Within RPBE, Zn 4-atom cluster supported on TiN(111) with a complete F layer occupying the next layer of N sites (no chemical reaction with the support) (remark: the same calculation in r2SCAN+rVV10 missed its lab check; an idealized termination) is found to have a heaped or upright minus flat-lying energy difference of -0.32 eV.